P2/c GdTaO₄(001) on R3̄m NaHF₂(112̄0)
functional: r2SCAN+rVV10 with HSE06 band edges
remark: 4f levels left out
valence band discontinuity ΔE_v (positive if higher in the film): 2.34 eV
conduction band discontinuity ΔE_c (positive if higher in the film): -1.47 eV

Ti3Sb on F-terminated diamond(110)
functional: r²SCAN
interface energy per unit area: -3.75 J/m²

Pmc21 AlGaN2(010) on I4/mmm WSi2(001)
functional: r2SCAN+rVV10
remark: this method missed its lab check
normal component of the film's electronic dielectric tensor: 4.75

P6̄2m TaN(101̄1) deposited on Cmc2₁ Ca₃Ti₂O₇(100)
functional: r2SCAN+rVV10 with HSE06 band edges
remark: this method failed a lab check: a barrier's change between two metals on one substrate
n-type Schottky barrier: 0.16 eV
p-type Schottky barrier: 3.87 eV

R3c ZnSnO₃(112̄0) on F4̄3m GaN(110)
functional: r2SCAN+rVV10 with HSE06 band edges
valence band discontinuity ΔE_v (positive if higher in the film): -1.03 eV
conduction band discontinuity ΔE_c (positive if higher in the film): -0.89 eV

NiAl(110) bonded to Sr-terminated SrHfO₃(010)
functional: r2SCAN+rVV10
remark: this method failed a lab check: a work of adhesion's change between two substrates
interface separation energy: 1.07 J/m²
work of adhesion (lesser of the work of separation and twice the metal surface energy): 1.07 J/m²
θ_c: 118 degrees

Ge substituting for Ga at the Pt(001)/GaAs(001) interface, areal density 1.56 × 10¹⁴ cm⁻²
functional: r²SCAN
remark: an idealized interface; this method failed its lab check on Si and Ge
electron barrier height: 0.60 eV
Schottky barrier height for holes: 0.36 eV

F-43m AlP(110) on P42/mnm MgF2(100)
functional: r2SCAN+rVV10
work of separation per unit area: 0.89 J/m²
shortest interfacial contact distance: 1.77 angstrom
interface dipole potential step ΔV: 0.53 eV